1. YAu₃Ge (space group P4mm, tetragonal): PET-MAD-S 1.6 (machine-learned potential) elastic constant C44 28.61 GPa, Poisson's ratio (Hill average) 0.383, longitudinal speed of sound in a polycrystal 3.421 km/s, transverse speed of sound in a polycrystal 1.491 km/s, elastic Debye temperature 184.1 K
2. AlGa3P3Sb (space group P3m1): GFN1-xTB (tight binding) lowest optical phonon at the zone centre (negative if imaginary) 30.08 cm⁻¹